Simulation summary

- Zr2Ti2CrN5 [Cm], spins up-up-down: DFT-LDA largest spin moment on one atom 1.718 μB
- Rh4AuMg3 [I4_1/amd]: PET-MAD-S 1.6 (machine-learned potential) shear modulus (Hill average) 56.75 GPa, Young's modulus (Hill average) 150.6 GPa, highest zone-centre vibration of the computed cell 332.3 cm⁻¹, energy relative to the P4/mmm order -3.798 meV/atom, Poisson's ratio (Hill average) 0.327
- Ge2MnTe4 [R-3m]: rev-vdW-DF2 density of states within about 0.2 eV of the Fermi level 0.550 states/eV per atom, spin polarisation near the Fermi level 10.96 %, largest spin moment on one atom 3.171 μB
- Zr3Ir2RhAl3 [P-62m]: r2SCAN+SOC density of states within about 0.2 eV of the Fermi level 0.503 states/eV per atom
- V2MoSe6 [P-6m2]: PBEsol+DMFT largest lasting moment of a d shell in the paramagnet 0.590 μB, largest instantaneous moment of a d shell 1.865 μB, mass enhancement of the quasiparticles 1.629
- N-niobium pentoxide [C2/m], +1.5% biaxial strain in the (100) plane: HSE06 hybrid DFT lattice constant a 28.58 Å, lattice constant b 3.841 Å, lattice constant c 17.93 Å, density 4.439 g/cm³, mean distance to the nearest neighbour 1.853 Å, shortest distance from Nb to its first shell of neighbours 1.734 Å [measured: unstrained Nb2O5 (phase not stated): density 4.5 g/cm³]
- RaSrSTe [P2_1/m], Pm order with 50% unlike pairs: HSE06 hybrid DFT volume 36.5 Å³ per atom
- Sr2NiO4 [I4/mmm], no spin: DFT (PBEsol) lattice constant a 3.785 Å, lattice constant c 12.26 Å, density 5.633 g/cm³, mean distance to the nearest neighbour 2.066 Å